DFT results

[PBE0-D3(BJ)] gaseous SiH3OC(CF3)(CHC(CF3)(O)): shortest C–O bond = 1.210 Å, maximum C-O bond length = 1.31 Å, minimum C-C distance = 1.350 Å, longest bonded C-C distance = 1.55 Å, C-H internuclear distance = 1.08 Å, Si-O internuclear distance = 1.70 Å
[ωB97X-D3(BJ)] gaseous (CF3)2CHOH⁻, doublet, rearranged, anion of: hexafluoroisopropanol: shortest carbon–oxygen distance = 1.333 Å, shortest oxygen–hydrogen distance = 1.359 Å, shortest carbon–hydrogen distance = 1.116 Å, shortest C-C distance = 1.547 Å, shortest carbon–fluorine distance = 1.330 Å
[ωB97X-D3(BJ)] gaseous OCH2CF3⁺, singlet, rearranged, cation of: 2,2,2-trifluoroethoxyl radical: shortest carbon–oxygen distance = 1.239 Å, shortest carbon–hydrogen distance = 1.093 Å, internuclear separation R(C–C) = 2.433 Å, shortest carbon–fluorine distance = 1.289 Å